| Compound | Space group | Case | Theory | Closest rhenium–nitrogen distance, charge state +1 [Å] | Magnitude of the Re displacement from its lattice site for defect charge +1 [Å] | Closest rhenium–nitrogen distance, charge state 0 [Å] | Magnitude of the Re displacement from its lattice site for defect charge 0 [Å] | Closest rhenium–nitrogen distance, charge state -1 [Å] | Magnitude of the Re displacement from its lattice site for defect charge -1 [Å] |
|---|---|---|---|---|---|---|---|---|---|
| ordered Ga0.125Al0.875N | Cm | Re replacing Al, atomically ordered alloy, substitution at the 4b Wyckoff site, 4 neighbouring N atoms, average site–N distance 1.89 Å | HSE06 | 1.90 | 0.26 | 1.98 | 0.39 | 2.08 | 0.15 |